B3LYP-D4/C-PCM with 12 explicit outer waters run on [Zn(C6H5O)(H2O)5]⁺(aq), octahedral, singlet, ligand bound by 1 phenolic O; ligand, in any protonation state: phenolate finished: mean bond length from Zn to the ligand's phenolic O = 2.062 Å, average Zn–O_w bond distance = 2.166 Å, number of H-bonds donated to outer-shell waters = 10, number of solute–outer water hydrogen bonds with the solute as acceptor = 6